{"compound": "rubidium beryllium fluoride (RbBeF3)", "space_group": "P2_12_12_1, #19", "system": "(001) surface plane, 12.5 Å thick", "method": "DFT (LDA)", "theoretical smallest direct gap [eV]": 6.068}